cubic Ni₃Si (No. 221), chlorine trapped by the silicon vacancy, Cl next to 12 Ni / RPBE on rescaled r²SCAN geometries (remark: not checked against measurements; the small cell strains the interstitial, raising its energy) / E_b of interstitial Cl to the vacancy (no ZPE, E_b > 0 for attraction) 4.96 eV / Cl–vacancy binding energy (relative to interstitial Cl, positive for attraction, with r2SCAN ZPE correction) 4.99 eV
trigonal W₂C (No. 162), chlorine trapped by the carbon vacancy, the lowest of the inequivalent C sites, Cl next to 6 W and 7 C / PBEsol on rescaled r²SCAN geometries (remark: not checked against measurements; includes the vacancy's move to another kind of site) / E_b of interstitial Cl to the vacancy (no ZPE, E_b > 0 for attraction) 0.80 eV / Cl–vacancy binding energy (relative to interstitial Cl, positive for attraction, with r2SCAN ZPE correction) 0.80 eV
cubic PtAl₂ (No. 225), chlorine trapped by the platinum vacancy, Cl next to 8 Al / PBEsol on rescaled r²SCAN geometries (remark: not checked against measurements; the lowest interstitial has a host atom off its site, which may take a high barrier to reach; in the undisturbed crystal it would dissolve less, bind to vacancies much more strongly and perhaps move faster) / E_b of interstitial Cl to the vacancy (no ZPE, E_b > 0 for attraction) 1.91 eV / Cl–vacancy binding energy (relative to interstitial Cl, positive for attraction, with r2SCAN ZPE correction) 1.91 eV
tetragonal IrO₂ (No. 136), chlorine trapped by the iridium vacancy, Cl next to 4 O / r²SCAN+rVV10 on rescaled r²SCAN geometries (remark: not checked against measurements) / E_b of interstitial Cl to the vacancy (no ZPE, E_b > 0 for attraction) 4.01 eV / Cl–vacancy binding energy (relative to interstitial Cl, positive for attraction, with r2SCAN ZPE correction) 4.03 eV
Nb (Im-3m), Cl trapped at a vacancy, Cl next to 5 Nb / PBEsol on rescaled r²SCAN geometries (remark: not checked against measurements) / E_b of interstitial Cl to the vacancy (no ZPE, E_b > 0 for attraction) 2.84 eV / Cl–vacancy binding energy (relative to interstitial Cl, positive for attraction, with r2SCAN ZPE correction) 2.87 eV
trigonal Ta₂C (No. 164), chlorine trapped by the carbon vacancy, Cl next to 6 Ta / r²SCAN+rVV10 on rescaled r²SCAN geometries (remark: not checked against measurements; the lowest interstitial has a host atom off its site, which may take a high barrier to reach; in the undisturbed crystal it would dissolve less, bind to vacancies more strongly and perhaps move faster) / E_b of interstitial Cl to the vacancy (no ZPE, E_b > 0 for attraction) 3.65 eV / Cl–vacancy binding energy (relative to interstitial Cl, positive for attraction, with r2SCAN ZPE correction) 3.65 eV